Simulation summary

LaNi4Ge (Cmmm) by r2SCAN -> cell parameter a 5.172 Å, unit-cell parameter b 8.408 Å, lattice constant c 4.013 Å, ρ 8.493 g/cc, mean nearest-neighbour (NN) spacing 2.513 Å, average bond length from Ge to its 8 closest atoms 2.456 Å